formula  space group  theory  remark  result
Nb2Mo2CN3  Pm, no. 6  SevenNet-l3i5 (machine-learned potential)  -  minimum optical phonon frequency ω_min at the Γ point (imaginary modes negative) 132.4 cm-1
LaTiIr2Ga  I-4m2, no. 119  PET-MAD-S 1.6 (machine-learned potential)  -  minimum optical phonon frequency ω_min at the Γ point (imaginary modes negative) 82.95 cm-1
Mg3Hg2Te5  R3m, no. 160  HSE06  -  cell volume per atom 34.4 A^3/atom
LiFeZrSnO6  R3, no. 146  r²SCAN0  not the ground state  highest spin moment of any atom 4.310 μ_B